{"compound": "the reaction Ru(C2H5)Cp(CO)2* → Ru(CH3CH)Cp(CO)2* + H* on Ru(0001) precovered with 10.1 O per nm²", "system": "1.59 nm² cell", "method": "rev-vdW-DF2", "remark": "the barrier may be too high, as the path starts above the reactants' lowest state", "C–H distance in the transition state, breaking bond [angstrom]": 1.52, "magnitude of the imaginary vibrational wavenumber at the saddle point, slab kept rigid [1/cm]": 757, "Bader charge on the adsorbate in the transition state (net) [e]": -0.17, "zero-point energy correction to the forward activation energy [eV]": -0.15}